Calculated properties

C diffusion along the Σ9 (114)[1-10] symmetric tilt grain boundary in bcc W by r2SCAN (remark: this method missed its lab check) -> segregation energy from its most stable site in bulk W (negative if bound) -3.20 eV